r²SCAN+rVV10 gives single Sb atom on free-standing graphene with a six-atom vacancy (one ring removed) whose 6 edge atoms are substituted by O (at its final position after adsorption) a net atomic charge of Sb from Bader analysis of 0.04 e, a Hirshfeld spin population of Sb, N↑ − N↓ of 2.84 Bohr magnetons, a total spin moment M_tot of 3 Bohr magnetons and a minimum Sb–O separation of 3.78 angstrom. r²SCAN+rVV10 predicts that cluster of 5 Ta atoms on Cu(111) (most favorable stacked or standing-up configuration) has a minimum Ta-Ta interatomic distance in the cluster of 2.54 angstrom, a nearest-neighbour distance to surface Cu of 2.52 angstrom, a qB(cluster) of 1.54 e, a Hirshfeld net spin population N↑ − N↓ of the cluster of 0.0 Bohr magnetons and an adhesion energy from a single-point free-cluster reference at the supported geometry (positive if bound) of 10.33 eV. ωB97M-V//r²SCAN+rVV10 gives the etch step (*Ge)2(*GeF)SiF + F2(g) → (*Ge)2SiF2 + *GeF2 (F2 breaking the Si-Ge dimer bond) on Si0.5Ge0.5(100)-(2×1), with one F on each dimer atom (Si site with initial d(Si–F) = 1.59 Å and d(Si–Ge) = 2.38, 2.39, 2.46 Å, 1.22 nm² supercell) (remark: not checked against measurements; one random arrangement of the alloy) a reaction energy relative to the separated reactants of -7.79 eV. r2SCAN gives AlN in P63mc (wurtzite structure, under a constant hydrostatic pressure of 4 GPa, in tension along [2-1-10], other stresses relaxed, stress and strain counted from the hydrostatic state) a shortest interatomic distance d(Al–N) at the highest stress for pairs that were neighbours before straining of 1.89 angstrom and a d_max(Al–N) at peak stress over pairs that are neighbors at zero strain of 1.96 angstrom. rev-vdW-DF2 gives the reaction Mo(N(CH3)2)2(NH)* → Mo(N(CH3)2)2N* + H* on Mo/N-terminated β-Mo2N(001) (remark: this method puts whole depositions too far uphill) a ΔrE for separately adsorbed species of -0.49 eV. rev-vdW-DF2 predicts that the band of the wag of NH2 bonded to Hf and Si (one mode per cell) at the reacting site after the step N-H* + Hf(NMe2)4 → N-Hf(NMe2)3* + HNMe2 on β-Si3N4(0001) with 6.0 NH2 and 6.0 NH per nm² (1.5 nm² cell) (remark: not checked against measurements; the product may have lower forms) has an IR intensity per cell with the field normal to the surface of 30 km/mol. r²SCAN+rVV10 predicts that the etch step (*Ge)(*GeH)2GeH + H2(g) → (*Ge)(*GeH)GeH2 + *GeH2 (H2 breaking the Ge-Ge chain bond) on H-Ge(110) surface with each top Ge atom singly terminated (cell area 1.36 nm²) (remark: this method missed its lab check on barriers) has a ΔE‡ relative to the adsorbed reactants of 2.87 eV, a ΔETS vs. isolated reactants of 2.84 eV and a reverse barrier of 1.89 eV. optB88-vdW//r²SCAN+rVV10 gives the reaction Ru(dmbd)(CO)3 → Ru(dmbd)(CO)2* + CO* (Ru(dmbd)(CO)3 = tricarbonyl(2,3-dimethylbutadiene)ruthenium) at a full inhibitor layer of acetylacetone (enol) (bound by Hacac → C5H7O2* + ½ H2; 3.4 per nm²), less one molecule per cell, on clean TiN(100) (surface cell area 1.78 nm²) (remark: not checked against measurements) a saddle-point energy relative to the isolated reactants of 0.63 eV, a ΔE‡ shift of the TS level by the inhibitor (inhibited − uninhibited, best site on each) of 1.48 eV and a ΔEr for forming the adsorbed products from the non-interacting reactants of -0.41 eV. CCSD(T)//PBE0-D3(BJ) predicts that the gas-phase reaction Ga(NEtMe)3 + NH3 → Ga(NH2)(NEtMe)2 + HNEtMe (remark: not checked against measurements; the saddle lies below the separated products; the reactants first form a complex; the barrier from the reactants' complex may be much higher) has an enthalpy of activation at 298 K (one step, relative to separated reactants) of -6.5 kJ/mol. B2GP-PLYP-D3(BJ)//ωB97X-D3(BJ) predicts that dissociative ionization of gaseous ZrH by electron impact to form Zr⁺ + H + 2 e⁻ (remark: not checked against measurements; a ground state's spin is unsure; an atom's spin-orbit lowering may be too small) has an Eth (thermochemical, 0 K) of 8.90 eV. LAK on r²SCAN geometries predicts that a Zn atom (bonded to 4 O; 3.39 Å from the defect) at interstitial H (charge -1; as H on metal; nearest metals Ga at 1.5 Å, Ga at 2.5 Å, Ga at 2.6 Å, Zn at 3.2 Å and Ga at 3.4 Å) in low-density a-InGaZnO4 (ρ = 5.53 g/cm³) (remark: such values missed their lab check; a learned potential made the glass; usually not the lowest form at this charge; includes a lasting rearrangement of the glass; the sign means little, as η is near 1) has a ⁶⁷Zn C_Q of 19.7 MHz. r²SCAN+rVV10//rev-vdW-DF2 gives Al/Co-terminated CoAl(110) with an adlayer of C atoms (supercell area of 0.91 nm²) (remark: not checked against measurements; the program warned about an electronic state; the slab's lower magnetic state isn't used) an average formation energy per adsorbate at a coverage of 8.8 nm⁻², relative to gas-phase CH4 and H2 of 2.51 eV.